Calculated properties

r2SCAN ΔSCF on r2SCAN+rVV10 geometries run on hydroxylated monoclinic HfO2(-111), with 2.3 terminal OH and 2.3 bridging OH per nm², Co atom (bonded to N and 3 C) of intact adsorbed Co(CO)3(NO), coverage 0.76 per nm² (remark: not checked against measurements; a bond of the surface opens; less sure for a transition metal in a compound) finished: core-level Co 2p3/2 binding-energy shift (relative to Co bonded to N and 3 C in gaseous Co(CO)3(NO)) = -1.69 eV, initial-state part of the Co 2p3/2 shift (relative to Co bonded to N and 3 C in gaseous Co(CO)3(NO)) = -0.42 eV, final-state (screening) part of the Co 2p3/2 shift (relative to Co bonded to N and 3 C in gaseous Co(CO)3(NO)) = -1.27 eV